Ta2RuPdSn2 (I-42d), 99Ru Mössbauer spectrum
functional: r2SCAN meta-GGA
isomer shift against Ru metal (Ru): -0.02 mm/s
quadrupole coupling (Ru): 0.09 mm/s
field gradient Vzz (Ru): 1.15 ×10²¹ V/m²
field gradient's asymmetry (Ru): 0.00

RuBaSi (Cmcm), Mössbauer hyperfine parameters of 99Ru
functional: r2SCAN+rVV10
isomer shift against Ru metal (Ru): -0.33 mm/s
quadrupole coupling (Ru): 0.77 mm/s
field gradient Vzz (Ru): 9.95 ×10²¹ V/m²
field gradient's asymmetry (Ru): 0.06